formula & symmetry & system & functional & remark & result \\
\hline
CdGeAsP & Cc, #9 & Li-on-Cd substitution (LiCd) & DD-RSH-CAM & - & acceptor level (0/-) above E_v 0.01 eV; acceptor level (0/-) below E_c 1.07 eV \\
Mg2(BO3)F & Pnma, #62 & missing Mg atom (VMg), site 4c at 0.13 0.25 0.57 & DD-RSH-CAM & - & double acceptor level (-/2-) above E_v 3.66 eV; double acceptor level (-/2-) below E_c 5.61 eV \\
HZO & Pc, #7 & Ti–La complex (TiHf–LaHf), an ordered alloy & PBE0 & the host may rearrange around La_Hf–Ti_Hf(+1); the host may rearrange around La_Hf–Ti_Hf(+2) & double donor level (2+/+) above E_v 0.88 eV \\
Zn4Te3Se & P-43m, #215 & Eu-on-Zn substitution (EuZn) & r²SCAN+rVV10 with HSE06 band edges & - & donor level (+/0) above E_v 0.21 eV; donor level (+/0) below E_c 1.87 eV \\
X1 phase yttrium orthosilicate & - & Zr-on-Y substitution (ZrY), site 4e at 0.03 0.13 0.23 & HSE06 & - & donor level (+/0) above E_v 5.20 eV; donor level (+/0) below E_c 1.32 eV; acceptor level (0/-) above E_v 5.77 eV; acceptor level (0/-) below E_c 0.75 eV \\
strontium orthogermanate & P21/c, #14 & N-on-O substitution (NO), site 4e at 0.28 0.52 0.06 & r²SCAN with HSE06 band edges & - & triple donor level (3+/2+) above E_v 0.50 eV; triple donor level (3+/2+) below E_c 5.01 eV; double donor level (2+/+) above E_v 1.10 eV; double donor level (2+/+) below E_c 4.41 eV; donor level (+/0) above E_v 2.11 eV; donor level (+/0) below E_c 3.41 eV \\
silver gallium sulfide & Pna21, #33 & missing Ga atom (VGa) & HSE06 & further charges may be stable & double donor level (2+/+) above E_v 0.11 eV; double donor level (2+/+) below E_c 2.27 eV; transition level (+/-) above E_v 0.96 eV; transition level (+/-) below E_c 1.42 eV; transition level (-/3-) above E_v 1.69 eV; transition level (-/3-) below E_c 0.69 eV \\
germanium nitride & P31c, #159 & O-on-N substitution (ON), site 6c at 0.0 0.68 0.04 & HSE06 & - & transition level (+/-) above E_v 3.26 eV; transition level (+/-) below E_c 0.54 eV \\
Ba3Y2O6 & I4/mmm, #139 & Zr-on-Y substitution (ZrY) & r²SCAN with HSE06 band edges & - & donor level (+/0) above E_v 3.48 eV; donor level (+/0) below E_c 0.51 eV \\
BaSm2PtO5 & P4/mbm, #127 & vanadium-on-Pt substitution & r²SCAN with HSE06 band edges & 4f levels left out & double donor level (2+/+) above E_v 1.11 eV; double donor level (2+/+) below E_c 2.79 eV; donor level (+/0) above E_v 2.27 eV; donor level (+/0) below E_c 1.62 eV; transition level (0/2-) above E_v 3.22 eV; transition level (0/2-) below E_c 0.68 eV \\
cubic zirconium tungstate & P213, #198 & H interstitial defect (H_i) & r²SCAN with HSE06 band edges & - & donor level (+/0) above E_v 4.10 eV; donor level (+/0) below E_c 1.08 eV; acceptor level (0/-) above E_v 4.24 eV; acceptor level (0/-) below E_c 0.94 eV \\
Ag2Ga2SeS3 & C2, #5 & missing Se atom (VSe) & HSE06 & - & transition level (2+/0) above E_v 0.93 eV; transition level (2+/0) below E_c 1.10 eV; acceptor level (0/-) above E_v 1.52 eV; acceptor level (0/-) below E_c 0.51 eV; double acceptor level (-/2-) above E_v 1.97 eV; double acceptor level (-/2-) below E_c 0.06 eV \\
lithium oxide & Fm-3m, #225 & Na-on-Li substitution (NaLi) & r²SCAN with HSE06 band edges & - & donor level (+/0) above E_v 0.73 eV; donor level (+/0) below E_c 5.92 eV \\
AgZn2InTe4 & I-42m, #121 & missing Ag atom (VAg) & DD-RSH-CAM & - & acceptor level (0/-) above E_v 0.05 eV; acceptor level (0/-) below E_c 1.84 eV \\
YAlO3 & Pnma & O vacancy, site 4c at 0.48 0.25 0.58 & DD-RSH-CAM & further charges may be stable & double donor level (2+/+) above E_v 4.44 eV; double donor level (2+/+) below E_c 4.50 eV; donor level (+/0) above E_v 5.12 eV; donor level (+/0) below E_c 3.82 eV; acceptor level (0/-) above E_v 7.67 eV; acceptor level (0/-) below E_c 1.27 eV \\
cadmium cyanamide & R-3m, #166 & Ag-on-Cd substitution (AgCd) & HSE06 & further charges may be stable & acceptor level (0/-) above E_v 0.84 eV; acceptor level (0/-) below E_c 2.79 eV \\